{"compound": "MgCd2ZnSe4", "space_group": "P3m1", "system": "(11-20) surface, 8.4 Å film", "method": "r2SCAN+D3(BJ)", "E_vac − E_VBM [eV]": 6.2}
{"compound": "orthorhombic Cd3HgO4", "space_group": "Pmn21", "system": "(010) face, 12.7 Å thin film", "method": "DFT (r2SCAN)", "E_vac − E_VBM [eV]": 5.9}
{"compound": "PbGe2Br6", "system": "freestanding sheet", "method": "DFT (LDA)", "E_vac − E_VBM [eV]": 6.7}
{"compound": "tetragonal tin(IV) sulfide", "space_group": "I-42d", "system": "(110) face, 6.1 Å thin film", "method": "sX-LDA", "E_vac − E_VBM [eV]": 7.1, "observed": "SnS2 (P-3m1): ionisation energy 6.54 eV"}
{"compound": "SnZrBr6", "space_group": "R-3", "system": "(11-20) surface, 10.2 Å film", "method": "HISS", "E_vac − E_VBM [eV]": 7.6}
{"compound": "rhombohedral nickel stannate", "space_group": "R-3", "system": "(0001) face, 9.2 Å thin film", "method": "DFT (r2SCAN)", "E_vac − E_VBM [eV]": 5.6}
{"compound": "Ga2SSe2", "space_group": "Cm", "system": "(010) surface, 9.4 Å film", "method": "HSE12s", "E_vac − E_VBM [eV]": 6.4}
{"compound": "ZrBrCl", "system": "sheet", "method": "SG4", "E_vac − E_VBM [eV]": 4.2}
{"compound": "tetragonal BaCuAs", "space_group": "I41md", "system": "(110) face, 4.7 Å thin film", "method": "DFT (PBEsol)", "E_vac − E_VBM [eV]": 2.8}
{"compound": "monoclinic TlNbOBr4", "space_group": "C2", "system": "freestanding sheet, number of layers: 2", "method": "DFT (LDA)", "E_vac − E_VBM [eV]": 6.8}
{"compound": "trigonal Zn4SSe3", "space_group": "P3m1", "system": "(11-20) face, 7.9 Å thin film", "method": "DFT (PBEsol)", "E_vac − E_VBM [eV]": 5.9}
{"compound": "tetragonal Cs4CrTe4", "space_group": "I-42m", "system": "(110) face, 21.2 Å thin film", "method": "DFT (r2SCAN)", "E_vac − E_VBM [eV]": 3.7}
{"compound": "monoclinic Ta2SnO6", "space_group": "C2/m", "system": "(110) face, 14.1 Å thin film", "method": "DFT (r2SCAN)", "E_vac − E_VBM [eV]": 5.6}
{"compound": "trigonal MgYCuP2", "space_group": "P3m1", "system": "(11-20) face, 16.0 Å thin film", "method": "rMS-RPBEl", "E_vac − E_VBM [eV]": 3.7}
{"compound": "orthorhombic CaBi2O4", "space_group": "Fdd2", "system": "(010) face, 14.9 Å thin film", "method": "DFT (PBEsol)", "E_vac − E_VBM [eV]": 4.7}
{"compound": "Pt4S3Se5", "system": "freestanding sheet", "method": "DFT (PBEsol)", "remark": "doubtful", "E_vac − E_VBM [eV]": 5.6}
{"compound": "tetragonal KLiZnTe2", "space_group": "I-4m2", "system": "(100) face, 17.3 Å thin film", "method": "vdW-DF3-opt2", "E_vac − E_VBM [eV]": 4.6}
{"compound": "WTe2", "system": "Se substituting for Te in a sheet, 12.5% Se", "method": "DFT (r2SCAN)", "remark": "doubtful", "E_vac − E_VBM [eV]": 4.9}
{"compound": "monoclinic SrTcO3", "space_group": "C2/m", "system": "(100) face, 6.1 Å thin film", "method": "DFT (PBEsol)", "E_vac − E_VBM [eV]": 3.2}
{"compound": "tetragonal cadmium(II) fluoride", "space_group": "P42/mnm", "system": "(110) face, 18.1 Å thin film", "method": "DFT (PBEsol)", "E_vac − E_VBM [eV]": 8.0, "observed": "CdF2 (Fm-3m): ionisation energy 11.7 eV (photoemission threshold, UPS)"}
{"compound": "YSeF", "space_group": "P63/mmc", "system": "(11-20) surface, 3.9 Å film", "method": "r2SCAN+SOC", "E_vac − E_VBM [eV]": 6.7}
{"compound": "tetragonal EuFCl", "space_group": "P4/nmm", "system": "(100) face, 6.0 Å thin film", "method": "hybrid DFT (HSE06)", "E_vac − E_VBM [eV]": 4.0}
{"compound": "monoclinic RbFeS2", "space_group": "C2/c", "system": "(001) face, 9.5 Å thin film", "method": "DFT (PBEsol)", "E_vac − E_VBM [eV]": 4.5}
{"compound": "orthorhombic BaYNO", "space_group": "Pca21", "system": "(010) face, 8.4 Å thin film", "method": "DFT (PBEsol)", "E_vac − E_VBM [eV]": 2.2}
{"compound": "trigonal bismuth fluoride", "system": "(0001) face, 3.6 Å thin film", "method": "r2SCAN+SOC", "E_vac − E_VBM [eV]": 8.4}
{"compound": "tetragonal Rb2NbO3F", "space_group": "I4mm", "system": "(100) face, 4.0 Å thin film", "method": "r2SCAN+D3(BJ)", "E_vac − E_VBM [eV]": 4.7}
{"compound": "W2S3Te", "space_group": "P2/m", "system": "sheet, 2 layers", "method": "r2SCAN+D3(BJ)", "E_vac − E_VBM [eV]": 5.8}
{"compound": "orthorhombic ScAgSe2", "space_group": "P212121", "system": "(001) face, 19.6 Å thin film", "method": "hybrid DFT (HSE06)", "E_vac − E_VBM [eV]": 6.3}
{"compound": "monoclinic TiSnPt2Se8", "space_group": "Cm", "system": "freestanding sheet, layer count 1", "method": "optB88-vdW", "E_vac − E_VBM [eV]": 5.6}
{"compound": "rhombohedral Li4CaSb2", "space_group": "R-3m", "system": "(11-20) face, 9.3 Å thin film", "method": "r2SCAN+rVV10", "E_vac − E_VBM [eV]": 4.1}
{"compound": "HgZn4SeTe4", "space_group": "R3m", "system": "(11-20) surface, 4.3 Å film", "method": "WC", "E_vac − E_VBM [eV]": 5.5}
{"compound": "B5SbAs4", "space_group": "R3m", "system": "(11-20) surface, 3.4 Å film", "method": "vdW-DF-C09", "E_vac − E_VBM [eV]": 5.4}